First-principles data

LaPt5 (P6/mmm), +3.6% shear strain between [1-100] and [11-20] by PBE+SOC (remark: doubtful) → average DOS within approximately ±0.2 eV of the Fermi level 0.715 states/eV per atom